Calculated properties

[ωB97X-D3(BJ)] gaseous AlBr3(py)⁺, doublet, cation of: tribromo(pyridine)aluminium: largest Br-Al-N angle = 113 degrees